* diamond cubic Si (Fd-3m), Au on Si's site next to interstitial F, charge -1, spin 1/2, about Cs symmetry, nucleus: Si with 4 Si at 2.34 to 2.36 Å, 7.75 Å from the atom with the most spin, mean of 2 alike: HSE06 (remark: sensitive to the k-mesh) spin-up minus spin-down electron count in the atom's Voronoi cell 0.018 electrons, s-orbital spin population in the atom's PAW sphere 0.002 electrons, p contribution to the site's PAW-sphere spin magnetisation 0.006 electrons, integrated d spin density inside the atomic PAW sphere 0.001 electrons